Simulation summary

Within r2SCAN on r2SCAN+rVV10 geometries, a surface Zn atom (bonded to 3 O, and to Cl of the adsorbate; 0.8 Å below the adsorbate-free surface's top heavy atom) beside intact adsorbed AlMe2Cl on OH-terminated amorphous InGaZnO₄ (6.9 OH nm⁻²) (θ = 0.86 nm⁻²) (remark: one small patch, and a learned potential made the glass; the surface is metastable, as it has a lower form; a bond of the surface opens) is found to have a ground-state q_Bader(Zn) of 1.28 e and a Bader charge on Zn in the core-hole state, including the charge of the hole of 1.87 e.